First-principles data

- GaSb (F-43m), Br migration by the interstitial mechanism, zinc-blende, charge -1: r2SCAN (remark: In r2SCAN, at the highest saddle, a mostly filled level lies 0.26 eV above the host's conduction edge, so with that method's gap the defect may not hold this charge there) 3D migration barrier 0.86 eV
- corundum aluminum oxide, diffusion of the Ga_{Al}-V_{Al} complex, triply negative: HSE06 (remark: this method missed its lab check) 3D migration barrier 2.35 eV
- orthorhombic ditungsten carbide, W vacancy migration, path: the easiest: r2SCAN on a learned potential's paths activation barrier for hopping 2.69 eV
- zinc selenide, Ru diffusing interstitially, doubly positive: r2SCAN (remark: The program warned of excitonic_instability at the lowest form or on the highest hop, so an electronic state may not be the lowest; At the highest saddle the closed shell isn't the lowest electronic state; If the spin changes on the way, to 2 unpaired electrons, the barrier in r2SCAN in the smaller cell could be as low as 1.50 eV; If the spin changes on the way, to 4 unpaired electrons, the barrier in r2SCAN could be as low as 1.34 eV; this method missed its lab check) 3D migration barrier 2.13 eV
- BN, Cl migration by the interstitial mechanism, zinc-blende, charge +1: CCSD(T) embedded in RPA+ (remark: this method missed its lab check) 3D migration barrier 2.74 eV
- Nb11W5 (Pm-3m), Nb migration by the vacancy mechanism, path: the easiest: r2SCAN on a learned potential's paths activation barrier for hopping 1.52 eV
- rock-salt magnesium sulfide, Mg vacancy migration, ion charge: 2, path: the easiest: r2SCAN on a learned potential's paths activation barrier for hopping 1.19 eV
- β-gallium(III) oxide, Pt diffusing interstitially, net charge 0: CCSD(T) embedded in RPA+ (remark: this method missed its lab check) energy barrier to migration along [0 1 0] 0.95 eV
- aluminum arsenide, Au diffusing interstitially, singly negative: r2SCAN 3D migration barrier 0.79 eV
- bulk 2H-tungsten disulfide, vanadium diffusing interstitially, doubly positive, unpaired electrons: 3: r2SCAN (remark: r2SCAN's barrier changed by -0.15 eV from the smaller supercell to the larger, so it may not be converged in the cell's size) migration energy for two-dimensional diffusion in the (0 0 1) plane 1.35 eV
- α-quartz germania, Zn diffusing interstitially, doubly positive: CCSD(T) embedded in RPA+ (remark: this method missed its lab check) energy barrier to migration along [0 0 1] 0.22 eV
- fluorite-type calcium fluoride, Ti diffusing interstitially, doubly positive, unpaired electrons: 2: HSE06 3D migration barrier 3.39 eV
- anatase titanium dioxide, Cr diffusing interstitially, triply positive, unpaired electrons: 3: HSE06 3D migration barrier 1.18 eV
- zinc telluride, diffusion of the Cl_{Te}-V_{Te} complex, triply positive: r2SCAN (remark: The guest and the vacancy have formal charges of one sign, so they may repel, and be kept together only by the definition; The lowest form's or the saddle's largest moves, in the smaller cell and then in HSE06, add up to over 0.8 Å, so HSE06's value is less sure) 3D migration barrier 1.42 eV, maximum E_saddle among steps that move the dopant 0.48 eV
- 4H-silicon carbide, Zn diffusing interstitially, net charge 0: HSE06 (remark: this method missed its lab check) barrier height for (0 0 1) in-plane migration 0.86 eV
- α-quartz silica, Au diffusing interstitially, singly positive: HSE06 migration energy (E_m) parallel to [0 0 1] 0.28 eV